| Crystal | Space group | Theory | Raman efficiency of the most intense line between 1800 and 2800 cm⁻¹ [10⁻⁹ per cm and steradian] |
|---|---|---|---|
| CsRu(CN)₃ | R3m, no. 160 | r2SCAN+rVV10 | 2727.6 |